Computed values

HSE06 hybrid DFT gives an O vacancy near the interface of amorphous HfO2 on amorphous Al2O3 (0.1 Å into the amorphous Al2O3 from interface 1, at a site bonded to 1 Al + 2 Hf) (remark: one site in one model; a metastable level; a nearby site is lower; a lower state of another sort isn't counted; this method missed its lab check; includes rebonding) a Franck–Condon (vertical) transition level from charge +1 to 0, above E_v of a-HfO2 of 5.25 eV, a lattice relaxation energy following the vertical +1 → 0 transition of 1.32 eV, a Franck–Condon (vertical) transition level from charge 0 to +1, above E_v of a-HfO2 of 2.15 eV, a lattice relaxation energy following the vertical 0 → +1 transition of 1.78 eV and a 1D configuration coordinate offset ΔQ, charge states +1/0 of 13.6 amu^½ Å.